According to transition-state theory on rev-vdW-DF2//r²SCAN+rVV10, the reaction O-H* + HfCp(NMe2)3 → O-Hf(C5H5)(NMe2)2* + HNMe2 (HfCp(NMe2)3 = (cyclopentadienyl)tris(dimethylamido)hafnium) at a full inhibitor layer of butanethiol (bound by BuSH + OH* → C4H9S* + H2O; 3.3 per nm²) on amorphous HfO2 with 6.7 OH per nm² (1.19 nm² cell, gas at 10 Pa) (remark: not checked against measurements; one patch of a glass that a learned potential made; with estimated vibrations) has a common logarithm of the forward reaction rate coefficient (per second, from the adsorbed state) at 250 °C of -1.9.
According to transition-state theory on optB88-vdW//r²SCAN+rVV10, the reaction AlEt3 → AlEt2* + Et* (AlEt3 = triethylaluminium) at a full inhibitor layer of butanethiol (bound by BuSH → C4H9S* + ½ H2; 5.9 per nm²) on clean molybdenum (110) surface (supercell area 1.54 nm², p_gas = 10 Pa) (remark: not checked against measurements; a higher saddle may lie on the way; an unconfirmed saddle; the inhibitors move aside, over an unknown barrier; with estimated vibrations) has a common logarithm of the forward reaction rate coefficient (per second, from the adsorbed state) at 250 °C of -22.5.
At the transition-state theory on optB88-vdW//r²SCAN+rVV10 level, the reaction Hf(NMe2)4 → C8H23HfN4* + H* (by C-H scission, with the H going to the surface's N; Hf(NMe2)4 = tetrakis(dimethylamido)hafnium) on clean TiN(100) (supercell area 1.16 nm², p_gas = 10 Pa) (remark: r2SCAN+rVV10 missed its lab check on sticking probabilities; crowded by its periodic images; with estimated vibrations) shows a common logarithm of the forward reaction rate coefficient (per second, from the adsorbed state) at 250 °C of 0.1.
At the transition-state theory on HSE06-D3(BJ)//r²SCAN+rVV10 level, the reaction O-H* + MoO2Cl2 → O-MoO2Cl* + HCl at a full inhibitor layer of ethanethiol (bound by EtSH + OH* → C2H5S* + H2O; 4.5 per nm²) on amorphous Al2O3 with 7.2 OH per nm² (1.11 nm² cell, gas at 10 Pa) (remark: not checked against measurements; an unconfirmed saddle; one patch of a glass that a learned potential made; the slab has a lower form; with estimated vibrations) shows a common logarithm of the forward reaction rate coefficient (per second, from the adsorbed state) at 400 °C of 2.6.
At the transition-state theory on optB88-vdW//r²SCAN+rVV10 level, the reaction N-H* + RuCpEt(CO)2 → N-RuEt(CO)2* + CpH (RuCpEt(CO)2 = dicarbonyl(cyclopentadienyl)(ethyl)ruthenium) at a full inhibitor layer of acetylacetone (enol) (bound by Hacac + NH2* → C5H7O2* + NH3; 3.4 per nm²) on a-Si3N4 with an areal density of 4.3 per nm² for NH2 and 4.3 per nm² for NH (supercell area 1.16 nm², p_gas = 10 Pa) (remark: not checked against measurements; from a constrained structure, not a true saddle; its edge-sharing tetrahedra may be unusually reactive; one patch of a glass that a learned potential made; the slab has a lower form; with estimated vibrations) shows a common logarithm of the forward reaction rate coefficient (per second, from the adsorbed state) at 250 °C of -40.5.
At the transition-state theory on rev-vdW-DF2//r²SCAN+rVV10 level, the reaction Si-H* + Hf(MeCp)2Me2 → Si-Me* + HfH(MeCp)2Me (Hf(MeCp)2Me2 = dimethylbis(methylcyclopentadienyl)hafnium) on Si(100) (2×1) reconstructed surface with every dimer atom capped by one H (supercell area 1.18 nm², p_gas = 10 Pa) (remark: this method missed its lab check on sticking probabilities; crowded by its periodic images; with estimated vibrations) shows a common logarithm of the forward reaction rate coefficient (per second, from the adsorbed state) at 250 °C of 0.5.
At the transition-state theory on rev-vdW-DF2//r²SCAN+rVV10 level, the reaction Hf(NMe2)4 → Hf(NMe2)3* + NMe2* (Hf(NMe2)4 = tetrakis(dimethylamido)hafnium) at a full inhibitor layer of ethanethiol (bound by EtSH → C2H5S* + ½ H2; 6.1 per nm²) on clean tungsten (110) surface (supercell area 1.48 nm², p_gas = 10 Pa) (remark: not checked against measurements; from a constrained structure, not a true saddle; the inhibitors move aside, over an unknown barrier; with estimated vibrations) shows a common logarithm of the forward reaction rate coefficient (per second, from the adsorbed state) at 250 °C of -29.9.
According to transition-state theory on optB88-vdW//r²SCAN+rVV10, the reaction Mo(CO)6 → Mo(CO)5* + CO at a full inhibitor layer of butanoic acid (bound by nPrCOOH + OH* → C4H7O2* + H2O; 3.4 per nm²) on amorphous SiO2 surface with an OH density of 4.1 nm⁻² (supercell area 1.45 nm², p_gas = 10 Pa) (remark: not checked against measurements; one patch of a glass that a learned potential made; the slab has a lower form; with estimated vibrations) has a common logarithm of the forward reaction rate coefficient (per second, from the adsorbed state) at 250 °C of -2.1.
At the transition-state theory on rev-vdW-DF2//r²SCAN+rVV10 level, the reaction [C4H9S]* + HfCp(NMe2)3 → NMe2* + [C4H9S]Hf(C5H5)(NMe2)2 (HfCp(NMe2)3 = (cyclopentadienyl)tris(dimethylamido)hafnium) at a full inhibitor layer of butanethiol (bound by BuSH → C4H9S* + ½ H2; 6.1 per nm²) on clean copper (111) surface (supercell area 1.48 nm², p_gas = 10 Pa) (remark: not checked against measurements; a structure isn't fully relaxed; a surface atom is drawn up, over an unknown barrier; an inhibitor lifts off the surface, over an unknown barrier; from a constrained structure, not a true saddle; with estimated vibrations) shows a common logarithm of the forward reaction rate coefficient (per second, from the adsorbed state) at 250 °C of -17.2.
According to transition-state theory on optB88-vdW//r²SCAN+rVV10, the reaction Ru(EtCp)(NC4H4) → C11H12NRu* + H* (by C-H scission; Ru(EtCp)(NC4H4) = (ethylcyclopentadienyl)(pyrrolyl)ruthenium) on amorphous MoO3 with 4.1 OH per nm² (a model of molybdenum's native oxide) (1.46 nm² cell, gas at 10 Pa) (remark: r2SCAN+rVV10 missed its lab check on sticking probabilities; an upper limit; from a constrained structure, not a true saddle; its electronic state is in doubt; one patch of a glass that a learned potential made; with estimated vibrations) has a common logarithm of the forward reaction rate coefficient (per second, from the adsorbed state) at 250 °C of -12.4.
According to transition-state theory on rev-vdW-DF2//r²SCAN+rVV10, the reaction [C2H3O2]* + Ru(dmpd)2 → dmpd* + [C2H3O2]Ru(dmpd)* (Ru(dmpd)2 = bis(2,4-dimethylpentadienyl)ruthenium) at a full inhibitor layer of acetic acid (bound by AcOH → C2H3O2* + ½ H2; 7.6 per nm²) on clean ruthenium (0001) surface (supercell area 1.57 nm², p_gas = 10 Pa) (remark: not checked against measurements; a surface atom is drawn up, over an unknown barrier; from a constrained structure, not a true saddle; its electronic state is in doubt; with estimated vibrations) has a common logarithm of the forward reaction rate coefficient (per second, from the adsorbed state) at 250 °C of -67.6.
According to transition-state theory on ωB97M-V//r²SCAN+rVV10, the reaction O-H* + HfCp(OMe)3 → O-Hf(OMe)3* + CpH (HfCp(OMe)3 = (cyclopentadienyl)trimethoxohafnium) on amorphous Ta2O5 surface with an OH density of 4.7 nm⁻² (supercell area 1.27 nm², p_gas = 10 Pa) (remark: r2SCAN+rVV10 missed its lab check on sticking probabilities; includes a rearrangement of the surface; one patch of a glass that a learned potential made; the slab has a lower form; with estimated vibrations) has a common logarithm of the forward reaction rate coefficient (per second, from the adsorbed state) at 250 °C of 1.7.
According to transition-state theory on rev-vdW-DF2//r²SCAN+rVV10, the reaction HfCp(NMe2)3 → Hf(NMe2)3* + C5H5* (HfCp(NMe2)3 = (cyclopentadienyl)tris(dimethylamido)hafnium) on bare C54-TiSi2(001) slab (supercell area 1.57 nm², p_gas = 10 Pa) (remark: this method missed its lab check on sticking probabilities; a higher saddle may lie on the way; the adsorbed molecule has a nearly broken bond; the slab has a lower form; with estimated vibrations) has a common logarithm of the forward reaction rate coefficient (per second, from the adsorbed state) at 250 °C of 7.2.
According to transition-state theory on rev-vdW-DF2//r²SCAN+rVV10, the reaction O-H* + MoO2Cl2 → O-MoOCl2(OH)* on (0001)-oriented 4H-SiC whose topmost Si atoms each carry one OH (supercell area 0.98 nm², p_gas = 10 Pa) (remark: this method missed its lab check on sticking probabilities; a higher saddle may lie on the way; a lower path may exist; an unconfirmed saddle; on the hexagonally stacked one of this polytype's two terraces; with estimated vibrations) has a common logarithm of the forward reaction rate coefficient (per second, from the adsorbed state) at 250 °C of -3.4.
According to transition-state theory on optB88-vdW//r²SCAN+rVV10, the reaction Ru(tmm)(CO)3 → Ru(tmm)(CO)2* + CO (Ru(tmm)(CO)3 = tricarbonyl(trimethylenemethane)ruthenium) at a full inhibitor layer of aniline (bound by aniline + OH* → C6H6N* + H2O; 3.8 per nm²) on non-crystalline RuO2 skin on Ru(0001) carrying 3.8 OH groups per nm² (native oxide of ruthenium, modelled) (supercell area 1.57 nm², p_gas = 10 Pa) (remark: not checked against measurements; from a constrained structure, not a true saddle; its electronic state is in doubt; one patch of a glass that a learned potential made; with estimated vibrations) has a common logarithm of the forward reaction rate coefficient (per second, from the adsorbed state) at 250 °C of -26.1.
According to transition-state theory on optB88-vdW//r²SCAN+rVV10, the reaction RuCp2 → Ru(C5H5)* + C5H5* (RuCp2 = bis(cyclopentadienyl)ruthenium) on amorphous WO3 with 4.1 OH/nm² (model of the native oxide on W) (supercell area 1.46 nm², p_gas = 10 Pa) (remark: r2SCAN+rVV10 missed its lab check on sticking probabilities; an upper limit; from a constrained structure, not a true saddle; one patch of a glass that a learned potential made; with estimated vibrations) has a common logarithm of the forward reaction rate coefficient (per second, from the adsorbed state) at 250 °C of -20.3.
According to transition-state theory on rev-vdW-DF2//r²SCAN+rVV10, the reaction O-H* + MoO2Br2 → O-MoOBr2(OH)* on Cu2O(100) with 5.6 bridging OH per nm² (a model of copper's native oxide) (1.43 nm² cell, gas at 10 Pa) (remark: this method missed its lab check on sticking probabilities; an electron probably moves on adsorption; its electronic state is in doubt; with estimated vibrations) has a common logarithm of the forward reaction rate coefficient (per second, from the adsorbed state) at 250 °C of 3.4.
At the transition-state theory on ωB97M-V//r²SCAN+rVV10 level, the reaction [C6H5N]H* + Ru(EtCp)2 → [C6H5N]Ru(EtCp)* + EtCpH (Ru(EtCp)2 = bis(ethylcyclopentadienyl)ruthenium) at a full inhibitor layer of aniline (bound by aniline + OH* → C6H6N* + H2O; 2.3 per nm²), less one molecule per cell, on hydroxylated monoclinic ZrO2 (-111) surface with a bridging OH density of 4.5 nm⁻² (supercell area 1.33 nm², p_gas = 10 Pa) (remark: not checked against measurements; with estimated vibrations) shows a common logarithm of the forward reaction rate coefficient (per second, from the adsorbed state) at 250 °C of -20.3.
According to transition-state theory on rev-vdW-DF2//r²SCAN+rVV10, the reaction [C5H5N]H* + HfCl4 → [C5H5N]HfCl3* + HCl at a full inhibitor layer of pyridine (bound by pyridine + H* → C5H6N*; 1.4 per nm²), less one molecule per cell, on amorphous TiO2 with 4.1 OH per nm² (1.46 nm² cell, gas at 10 Pa) (remark: not checked against measurements; one patch of a glass that a learned potential made; with estimated vibrations) has a common logarithm of the forward reaction rate coefficient (per second, from the adsorbed state) at 250 °C of -13.1.
According to transition-state theory on rev-vdW-DF2//r²SCAN+rVV10, the reaction Ru(tmm)(CO)3 → Ru(tmm)(CO)2* + CO* (Ru(tmm)(CO)3 = tricarbonyl(trimethylenemethane)ruthenium) at a full inhibitor layer of 3-hexyne (bound by hexyne → C6H9* + ½ H2; 3.4 per nm²) on clean cobalt (0001) surface (supercell area 1.47 nm², p_gas = 10 Pa) (remark: not checked against measurements; from a constrained structure, not a true saddle; the top may be a constrained point on the way into the layer; with estimated vibrations) has a common logarithm of the forward reaction rate coefficient (per second, from the adsorbed state) at 250 °C of -12.2.